Simulation summary

DFT (PBE) predicts that CoCu (R-3m) (-1.5% uniaxial strain along [11-20]) has a magnetic moment of 0.79 μ_B/atom. DFT (PBEsol) gives PdS$_2$ (Pbca) (remark: doubtful: it includes the strain energy of another functional's geometry) an enthalpy of formation of -0.33 eV/atom. As measured, it has a formation enthalpy of -81.2 kJ/mol (298 K). DFT (PBEsol) gives Mg$_5$ZnP$_2$BiAs (Amm2) (remark: doubtful) a V/N of 23.4 A^3/atom. DFT (PBE) predicts that ordered Cd$_{0.25}$Zn$_{0.75}$S (P3m1) has a wavenumber of the lowest-lying optical phonon at the Brillouin zone centre (negative if imaginary) of 42.70 1/cm. r2SCAN+rVV10 gives a two-dimensional crystal of MgSnO$_2$ a VBM depth below vacuum of 5.37 eV. BLYP predicts that CdCu4S5 (R3m) has a V/N of 20.8 A^3/atom. PBEsol+SOC gives ScY (P-6m2) a DOS within ~0.2 eV of E$_F$ of 1.958 states/eV per atom and an average Fermi velocity of 2.357 10⁵ m/s. revTPSS gives NbW$_2$TiSi$_4$ (Pmm2) (+1.6% uniaxial deformation along [100]) a DOS within ~0.2 eV of E$_F$ of 0.482 states/eV per atom. DFT (PBEsol) gives PbCsIClBr (Pmmm) a lattice constant a of 5.607 Å, a lattice parameter b of 5.907 Å, a lattice parameter c of 6.300 Å, a crystallographic density D$_x$ of 4.635 g/cm3 and an average nearest-neighbor distance of 3.157 Å. DFT (PBE) predicts that ordered Cs$_{1.5}$K$_{0.5}$AgSb (Pm) (remark: without LO-TO splitting) has an ω$_{max}$(Γ) of 177 1/cm. DFT (PBE) gives SnGe (P3m1) a V/N of 24.1 A^3/atom. WC gives Zr$_2$SrPbO$_6$ (Cmmm) a V/N of 13.9 A^3/atom.